Formula	Symmetry	Case	Functional	Remark	Result
zinc-blende GaAs	F-43m	Si on As's site next to a vacancy of As, net spin 1 μB at charge +1 and 0 μB at charge 0	DD-r²SCAN	one charge is never the lowest (negative U); other motions may carry the capture; one vibration describes it poorly; from an extrapolated curve; such barriers missed their lab check, and real ones can be far lower	non-radiative electron-capture barrier by Marcus theory, starting from charge state +1 0.10 eV
α-quartz SiO$_2$	P3$_2$21	Mg substituting for Si adjacent to a Li interstitial (Mg$_{Si}$–Li$_{i}$), spin-polarized, total moment 1 μB at charge state 0 and 0 μB at charge state -1	DD-r²SCAN	such barriers missed their lab check, and real ones can be far lower	Marcus activation energy for hole capture by the defect in charge state -1 0.82 eV
beta-Si3N4	P63/m	Hf on Si's site next to interstitial O, net spin 0 μB at charge 0 and 1 μB at charge -1	r2SCAN meta-GGA	a lower electronic state was found; one charge is never the lowest (negative U); the carrier changes its orbital on the way; one vibration describes it poorly; such barriers missed their lab check, and real ones can be far lower	non-radiative electron-capture barrier by Marcus theory, starting from charge state 0 0.04 eV; ΔE$_b$ for hole capture, q = -1 (classical, from potential energy curves along the configuration coordinate) 0.03 eV; Marcus activation energy for hole capture by the defect in charge state -1 0.06 eV
Hf1 O4 Zr1	Pc	Al substituting for Zr adjacent to a H interstitial (Al$_{Zr}$–H$_{i}$), spin magnetic moments of 1 and 0 μB in charge states -1 and -2, respectively, metastable in charge state -2	r2SCAN meta-GGA	one charge is never the lowest (negative U); one charge would lose its carrier to a band; from an extrapolated curve; such barriers missed their lab check, and real ones can be far lower	non-radiative electron-capture barrier by Marcus theory, starting from charge state -1 0.28 eV